With BEEF-vdW, we obtain for MgCuZn2O4 (I-42m) a total magnetic moment per atom of 0.12 μB per atom.